formula; symmetry; system; theory; remark; result
RuAl(110), Al/Ru-terminated: cyclo[C(CHCH)CHCHCHCH]* → cyclo[C(CHC)CHCHCHCH]* + H*; -; -; r2SCAN+rVV10//rev-vdW-DF2; "not checked against measurements; the slab's lower magnetic state isn't used"; ΔE of reaction with adsorbates at infinite separation -0.18 eV
amorphous In-Ga-Zn oxide (In:Ga:Zn = 1:1:4); -; "Zn atom (with a share of the trapped electrons; neighbours O at 1.87, 2.00 and 2.49 Å; nearest metal Zn at 2.48 Å; 1.58 Å from the defect) at an O vacancy with one H 3.8 Å away (charge -1; as H on metal; the missing O was bonded to 1 In, 1 Ga and 2 Zn; the metals nearest to the vacant site are Zn at 1.6 Å, In at 1.6 Å, Zn at 2.1 Å, Zn at 2.4 Å and Ga at 2.9 Å)"; LAK on r2SCAN geometries; "such values missed their lab check; a learned potential made the glass; it may ionize in a larger cell; metals trap two of the electrons, and in HSE06 such forms are almost never as stable as charge +1"; "C_Q (e²qQ/h) of ⁶⁷Zn 40.4 MHz; quadrupolar asymmetry 0.50"
adsorbate-free TiC(100); -; ordered monolayer of the thiol C10H5F17S (R-SH → RS* + ½ H2, R = 1H,1H,2H,2H-perfluorodecyl), molecules packed at 3.57 per nm², 2 to a cell; r2SCAN+rVV10 on rev-vdW-DF2 geometries; "this kind of calculation missed its lab check; such changes were mostly too negative"; work function difference (coated minus uncoated) -0.20 eV
a-In–Ga–Zn–O with cation ratio In:Ga:Zn = 2:1:3; -; Zn atom (bonded to 4 O at 1.85 to 2.09 Å), melt-quench model no. 5, without defects; LAK on r2SCAN geometries; "such values missed their lab check; a learned potential made the glass"; C_Q (e²qQ/h) of ⁶⁷Zn -31.9 MHz
bare amorphous InGaZnO4 substrate; -; "C atom (bonded to 3 H and Si; C-Si 1.86 Å; one of 5 alike) of intact adsorbed SiMe3(NHSiMe3), adsorbed at an areal density of 0.86/nm²"; HSE06 ΔSCF on r2SCAN+rVV10 geometries; "not checked against measurements; one small patch, and a learned potential made the glass; a bond of the surface opens"; core-level C 1s binding-energy shift (relative to C bonded to 3 H and Si in gaseous SiMe3(NHSiMe3)) 0.41 eV
Hf-O bond breaking by H3PO4(aq) in HfO2 modeled as a Hf(OH)2F-OHf(OH)3 cluster; -; 3 additional explicit water molecules, 1 M etchant, pathway in which the metal first binds the incoming group; LC-ωPBE-D3(BJ)/SMD//B3LYP-D4; "this method missed its lab check; includes the metal's uptake of water; the metal may hold too few waters; forms with a further bridge, which can be much lower, were left out"; "free energy of the Hf–O bond-forming transition state TS1 relative to the isolated reactants at 25 °C -102.3 kJ/mol; free energy of intermediate 1 (bond not yet cleaved, new ligand other than water bound to the metal) at 25 °C with respect to the separated reactants -162.3 kJ/mol; ΔG(separated reactants → TS2) at 25 °C (H transfer) -147.6 kJ/mol; Gibbs free energy change at 25 °C from the separated reactants to the second intermediate, with the bond intact and a new non-water ligand on the metal center -160.1 kJ/mol; G_rel of the 3rd TS (Hf-O bond-breaking step, T = 25 °C, zero at isolated reactants) -115.7 kJ/mol"
bare MgO(100); -; ordered monolayer of the carboxylic acid C11H5F17O2 (R-COOH → RCOO* + H*, R = 1H,1H,2H,2H-perfluorodecyl, H* on a surface anion), 2.84 molecules per nm², 1 per cell; rev-vdW-DF2; this kind of calculation missed its lab check; film thickness from the topmost atom of the uncoated substrate to the topmost atom of the monolayer, ignoring hydrogen 12.7 Å
an O vacancy with added H near the interface of amorphous La2O3 on amorphous SiO2; -; 1.6 Å into the amorphous SiO2 from interface 1; r2SCAN meta-GGA; "one site in one model; the defect moves or rebonds away from this site; the passivant doesn't stay bonded at the defect; an unsure charge correction; its depth differs with its charge; not checked against measurements"; binding energy (positive if bound) relative to interstitial H 3.5 Å into the amorphous SiO2, Fermi level at the VBM of amorphous La2O3 1.07 eV
bare Cu(100) surface; -; ordered monolayer of the carboxylic acid C7H5F9O2 (R-COOH → RCOO* + ½ H2, R = 1H,1H,2H,2H-perfluorohexyl), molecules packed at 3.16 per nm², 1 to a cell; BEEF-vdW on rev-vdW-DF2 geometries; not checked against measurements; "average reaction energy per adsorbate (uncoated surface and gas as reference, negative = favourable) -1.06 eV; WF of the uncoated surface 4.73 eV"
Si(001)/SiO2/HfO2 stack; -; "O atom (bonded to 2 Si at 1.64 to 1.68 Å with an angle of 140°; 5.8 Å from the defect's centre; 0.1 Å into the Si from the Si/SiO2 interface at the channel's upper face) at interstitial H (charge -1; 1.4 Å into the amorphous SiO2 from the Si/SiO2 interface at the channel's upper face) in a stack"; r2SCAN ΔSCF on HSE06 geometries; "atoms' shifts narrowly missed their lab check; one small model of the interface"; EB(O 1s, with defect) − EB(O 1s, same atom without defect) -0.37 eV
gaseous FeBr2(CO)2; -; name: dibromodicarbonyliron; CCSD(T)//ωB97X-D3(BJ); not checked against measurements; ionisation energy (vertical) 8.87 eV
α-quartz silica; -; interstitial iridium (Ir_i), charge +2, spin 1/2, about C1 symmetry, nucleus: Si with 4 O at 1.58 to 1.68 Å, 2.94 Å from the atom with the most spin; HSE06 hybrid DFT; the isotropic part lacks core polarization; "isotropic part of the ²⁹Si hyperfine tensor 3.02 MHz; b(²⁹Si) (A∥ = a + 2b) 0.46 MHz"
ferroelectric orthorhombic hafnia; -; magnesium-for-hafnium substitution (Mg_Hf), total magnetic moment 1 μB for q = +1 and 0 μB for q = 0, metastable configuration at q = 0; DD-r2SCAN + one-dimensional multiphonon theory with HSE06 coupling; "the same atoms are lower as another defect; the carrier changes its orbital on the way; from an extrapolated curve; near or past the s-wave limit, so it only shows fast capture; such values missed their lab check badly, and real capture can be far faster"; hole-capture cross section of the 0 charge state at 300 K, direct multiphonon process 5.5e-14 cm²
a-In–Ga–Zn–O with cation ratio In:Ga:Zn = 1:2:1; -; "O atom (bonded to 1 In, 1 Ga and 1 Zn; 3.05 Å from the defect) at an O vacancy (charge +2; the missing O was bonded to 1 In and 2 Ga; nearest metals Ga at 2.0 Å, In at 2.4 Å, Ga at 3.0 Å, Ga at 3.1 Å and Ga at 3.2 Å)"; LAK on r2SCAN geometries; "such values missed their lab check; a learned potential made the glass"; nuclear quadrupole coupling constant C_Q of ¹⁷O 4.95 MHz
OH-terminated β-Ga2O3(010) with 5.8 terminal OH/nm² plus 5.8 bridging OH/nm²; -; "reaction O-InCl2* + H2O → O-InCl(OH)* + HCl (co-reactant's ligand exchange; following O-H* + InCl3 → O-InCl2* + HCl; the grafted In is bonded to one O and two OH of the surface), 1.37 nm² surface cell"; transition-state theory on rev-vdW-DF2//r2SCAN+rVV10; "r2SCAN+rVV10 missed its lab check on barriers; the barrier may be largely the molecule's release from another site; the products lie above the transition state"; "log10(rate/s⁻¹) per free site from the gas at 1 Torr, 100 °C -1.5; log10(rate/s⁻¹) per free site from the gas at 1 Torr, 200 °C -0.9; log10(rate/s⁻¹) per free site from the gas at 1 Torr, 300 °C -0.5; log10(rate/s⁻¹) per free site from the gas at 1 Torr, 400 °C -0.1; log10 of the rate coefficient in s⁻¹ for crossing the barrier out of the adsorbed state at 100 °C 0.7; log10 of the rate coefficient in s⁻¹ for crossing the barrier out of the adsorbed state at 200 °C 3.3"
cyclo[CH2CHCHCHCHCH] adsorbed on Ru/Si-terminated CsCl-type RuSi(110) precovered with 14.4 Si per nm²; -; surface cell area 0.97 nm²; rev-vdW-DF2; -; "Bader charge on the adsorbate (net) -1.76 e; work function change upon adsorption, ΔΦ -0.39 eV; highest-frequency harmonic mode of the adsorbate 3063 cm^-1"
bare Ir(111); -; "gain peak (mostly the antisymmetric C-H stretch of CH3 bonded to C; the lower in wavenumber of 2 such) in the infrared difference spectrum (after less before, reacting groups only, field normal to the surface, 20 cm-1 line width) of the step ZnEt2 → ZnEt* + Et*, 1.0 nm² cell"; r2SCAN+rVV10; "such values missed their lab check in r2SCAN+rVV10; noisy force constants; the product may have lower forms"; band position (harmonic approximation) 3022 cm^-1
carbon (C); Fd-3m; chromium at a substitutional site (Cr_C), charge -1, spin 1/2, about D2d symmetry, nucleus: C with 4 C at 1.53 to 1.55 Å, 3.91 Å from the atom with the most spin, mean of 4 alike; r2SCAN on HSE06 geometries; in a test radical the isotropic part was over 25% off the all-electron value; "isotropic HFCC for ¹³C 1.38 MHz; b(¹³C) (where A∥ = a + 2b) 0.48 MHz"
Si0.5Ge0.5(100) terminated with OH on the Si and H on the Ge of every mixed Si–Ge dimer, in an alternating arrangement along the row; -; recoil ejection of Si(OH) from the surface, single trajectory, E_recoil = 8.413 eV, Si(OH) kicked collectively along the outward normal, 2 Si–Si + 1 Si–Ge bonds to the surface, Si depth 2.18 Å below the top atom, cell area 1.22 nm², 0 K; r2SCAN molecular dynamics; -; "sphere-integrated magnetic moment on the Si(OH) fragment after 8.79 fs 0.00 μ_B; sphere-integrated magnetic moment on the Si(OH) fragment after 19.29 fs 0.00 μ_B; sphere-integrated magnetic moment on the Si(OH) fragment after 29.79 fs 0.00 μ_B; sphere-integrated magnetic moment on the Si(OH) fragment after 44.79 fs 0.02 μ_B; sphere-integrated magnetic moment on the Si(OH) fragment after 61.29 fs 0.00 μ_B; sphere-integrated magnetic moment on the Si(OH) fragment after 80.79 fs 0.00 μ_B"
bare Pt(111); -; ordered monolayer of the phosphonic acid C10H6F17O3P (R-PO(OH)2 → RPO3H* + ½ H2, R = 1H,1H,2H,2H-perfluorodecyl), 2.5 molecules per nm², 1 per cell; optB88-vdW on rev-vdW-DF2 geometries; not checked against measurements; average reaction energy per adsorbate (uncoated surface and gas as reference, negative = favourable) -1.94 eV
gaseous GeCpMe3; -; name: (cyclopentadienyl)trimethylgermane; G0W0@ωB97X-D3(BJ)//ωB97X-D3(BJ); -; BE of occupied level 13 (levels counted from the highest, degeneracies grouped) 17.9 eV
perovskite BaTiO3 with 4 Bi for Ba and 4 Sc for Ti in 8 formula units; -; one quasi-random cell, stress-free, space group Cc, pseudocubic axes a ≤ b ≤ c; PBEsol on r2SCAN+rVV10 geometries; not checked against measurements; "average Born effective charge of Ba along the a axis 2.93 e; average Born effective charge of Ba along the b axis 2.93 e; average c-axis Born charge of barium 2.85 e; average Born effective charge of Bi along the a axis 4.67 e; average Born effective charge of Bi along the b axis 4.67 e; average c-axis Born charge of bismuth 3.42 e"
OH⁻-mediated Zr–O bond scission in the ZrO2 model cluster Zr(OH)3-OZr(OH)3 in water; -; reactants plus 2 explicit H2O, etchant conc. 1 M, hydrolysis route; ωB97M-V/C-PCM//B3LYP-D4; "this method missed its lab check; the change with temperature is unreliable; the metal has fewer neighbors than in many solids, so may react far more easily than its film; the metal may hold too few waters; ωB97M-V's barriers on metals are below measured ones; forms with a further bridge, which can be much lower, were left out"; log10 k (Eyring, per bond, k in s⁻¹, 80 °C, 1 M etchant) 2.5
an O vacancy near the interface of amorphous ZrO2 on amorphous SiO2; -; 0.6 Å into the amorphous ZrO2 from interface 2, at a site bonded to 1 Si + 2 Zr; r2SCAN meta-GGA; "one site in one model; the glass itself may hold the carrier; includes a wider rearrangement of the stack; not converged with the cell's size; the same calculation in HSE06 missed its lab check"; (0/-1) charge transition level above the VBM of amorphous ZrO2 3.93 eV